r2SCAN run on glassy iron-silicon-boron (71 at.% Fe, 8 at.% Si and 21 at.% B) (remark: a learned potential made the glass) finished: constant-volume specific heat (harmonic approximation, 500 K) = 0.528 J/(g K), constant-volume specific heat (harmonic approximation, 600 K) = 0.538 J/(g K)
r2SCAN+rVV10 run on Si-K-Na-O glass (cation ratio Si:K:Na = 50:30:20) (remark: a learned potential made the glass) finished: constant-volume specific heat (harmonic approximation, 500 K) = 0.937 J/(g K), constant-volume specific heat (harmonic approximation, 600 K) = 0.981 J/(g K)
r2SCAN run on glassy NiTa (remark: a learned potential made the glass; some cells are partly ordered) finished: constant-volume specific heat (harmonic approximation, 500 K) = 0.204 J/(g K), constant-volume specific heat (harmonic approximation, 600 K) = 0.205 J/(g K)
r2SCAN run on glassy iron-cobalt-tungsten-phosphorus (67 at.% Fe, 17 at.% Co, 5 at.% W and 11 at.% P) (remark: a learned potential made the glass; some cells are partly ordered) finished: constant-volume specific heat (harmonic approximation, 100 K) = 0.222 J/(g K), constant-volume specific heat (harmonic approximation, 150 K) = 0.301 J/(g K), constant-volume specific heat (harmonic approximation, 200 K) = 0.342 J/(g K), constant-volume specific heat (harmonic approximation, 250 K) = 0.366 J/(g K), constant-volume specific heat (harmonic approximation, 300 K) = 0.380 J/(g K), constant-volume specific heat (harmonic approximation, 400 K) = 0.394 J/(g K)
r2SCAN+rVV10 run on Si23.8Y15.2O42.1N18.9 glass (remark: a learned potential made the glass) finished: constant-volume specific heat (harmonic approximation, 100 K) = 0.205 J/(g K), constant-volume specific heat (harmonic approximation, 150 K) = 0.319 J/(g K), constant-volume specific heat (harmonic approximation, 200 K) = 0.413 J/(g K), constant-volume specific heat (harmonic approximation, 250 K) = 0.489 J/(g K), constant-volume specific heat (harmonic approximation, 300 K) = 0.550 J/(g K), constant-volume specific heat (harmonic approximation, 400 K) = 0.638 J/(g K)
r2SCAN+rVV10 run on amorphous ZrTiO4 (remark: a learned potential made the glass) finished: constant-volume specific heat (harmonic approximation, 500 K) = 0.652 J/(g K), constant-volume specific heat (harmonic approximation, 600 K) = 0.676 J/(g K)
r2SCAN+rVV10 run on Al/Si-doped In2O3 glass (13 cation % Al and 9 cation % Si) (remark: a learned potential made the glass) finished: constant-volume specific heat (harmonic approximation, 100 K) = 0.174 J/(g K), constant-volume specific heat (harmonic approximation, 150 K) = 0.254 J/(g K), constant-volume specific heat (harmonic approximation, 200 K) = 0.316 J/(g K), constant-volume specific heat (harmonic approximation, 250 K) = 0.363 J/(g K), constant-volume specific heat (harmonic approximation, 300 K) = 0.398 J/(g K), constant-volume specific heat (harmonic approximation, 400 K) = 0.443 J/(g K)
r2SCAN+rVV10 run on Si-Al-Ca-O glass (cation ratio Si:Al:Ca = 63:32:5) (remark: a learned potential made the glass) finished: constant-volume specific heat (harmonic approximation, 100 K) = 0.267 J/(g K), constant-volume specific heat (harmonic approximation, 150 K) = 0.421 J/(g K), constant-volume specific heat (harmonic approximation, 200 K) = 0.551 J/(g K), constant-volume specific heat (harmonic approximation, 250 K) = 0.659 J/(g K), constant-volume specific heat (harmonic approximation, 300 K) = 0.749 J/(g K), constant-volume specific heat (harmonic approximation, 400 K) = 0.884 J/(g K)